First-principles data

formula, space group, theory, remark, alloy formation enthalpy from the F-43m parent compounds GaN and InN [meV atom⁻¹]
InGaN2, P-4m2, revPBE, doubtful: it includes the strain energy of another functional's geometry, 52.46